CoSi (cobalt silicide) (No. 198), 0.2 at% Si above stoichiometry
functional: PBEsol + transition-state theory with r2SCAN vibrations
remark: the same calculation in r2SCAN missed its lab check on diffusion in compounds; a lower path may exist
Arrhenius activation energy at 300 °C of the net-transport (not tracer) diffusivity of Co: 3.36 eV
log10 of the net-transport (not tracer) diffusivity of Co in cm²/s at 100 °C: -47.8
log10 of the net-transport (not tracer) diffusivity of Co in cm²/s at 300 °C: -31.9
log10 of the net-transport (not tracer) diffusivity of Co in cm²/s at 400 °C: -27.6